{"compound": "AuCu3Cs4Te14Se2", "space_group": "P1, No. 1", "method": "r2SCAN+rVV10", "density [g/cm³]": 5.77, "energy above competing phases [meV/atom]": 27, "cohesive energy [eV/atom]": 2.92}
{"compound": "In2CuGeO6", "space_group": "Pnma, No. 62", "method": "r2SCAN+rVV10", "energy of formation [eV/atom]": -1.67}
{"compound": "Ir2CaO5", "space_group": "P-1, No. 2", "method": "DFT (r2SCAN)", "net moment [μB/atom]": 0.00}
{"compound": "PdRhFe2", "space_group": "I4/mmm, No. 139", "method": "DFT (r2SCAN)", "energy of formation [eV/atom]": -0.11}
{"compound": "WTaAlO7", "space_group": "C2/m, No. 12", "method": "r2SCAN+rVV10", "computed least direct gap [eV]": 3.47}
{"compound": "MgYAsSe", "space_group": "Pmmn, No. 59", "method": "r2SCAN+rVV10", "volume [Å³/atom]": 22.8}
{"compound": "In20As11N9", "space_group": "P21, No. 4", "system": "spin polarization neglected", "method": "r2SCAN+rVV10", "volume [Å³/atom]": 22.0}
{"compound": "SnMo3SiN5", "space_group": "P-1", "method": "r2SCAN+rVV10", "density [g/cm³]": 6.46, "energy above competing phases [meV/atom]": 36, "cohesive energy [eV/atom]": 5.76, "states at Fermi level [per eV per atom]": 0.07}
{"compound": "ScSrO2", "space_group": "Pmn21, No. 31", "method": "DFT (r2SCAN)", "remark": "the magnetic order is undecided", "largest atomic moment [μB]": 0.07, "magnetisation [T]": 0.00, "size of the spin polarisation at Fermi level [%]": 0.00}
{"compound": "CdPt4PaTh4", "space_group": "P4/m, No. 83", "method": "DFT (r2SCAN)", "computed band gap [eV]": 0.00}
{"compound": "ZrPd2O6", "space_group": "Pca21, No. 29", "system": "spin polarization neglected", "method": "r2SCAN+U", "computed band gap [eV]": 0.38}
{"compound": "FeP2O7", "space_group": "P21", "method": "r2SCAN+U", "bulk modulus [GPa]": 59}
{"compound": "FeSrCs2I5F", "space_group": "Cm, No. 8", "method": "r2SCAN+U", "energy of formation [eV/atom]": -1.72}
{"compound": "FeTiSi", "space_group": "Pnma, No. 62", "method": "DFT (r2SCAN)", "bulk modulus [GPa]": 161}
{"compound": "MnNiAs", "space_group": "P63mc", "method": "DFT (r2SCAN)", "shear modulus [GPa]": 26, "Young's modulus [GPa]": 72}
{"compound": "Re4Al6La6Sr6Ba3O35(101)", "space_group": "Immm, No. 71", "method": "DFT (r2SCAN)", "remark": "may be polar", "surface energy [J/m2]": 1.60}